DFT results

Calculations on Ca4AsNSe [I4mm, tetragonal] (300 K) with r2SCAN yield a 50% thermal conductivity accumulation frequency of 52 cm⁻¹ and a 90% thermal conductivity accumulation frequency of 361 cm⁻¹.
With r2SCAN+rVV10, we obtain for Cs2VS3 [Cmcm] a calculated minimum vertical gap between the valence and conduction bands of 0.99 eV.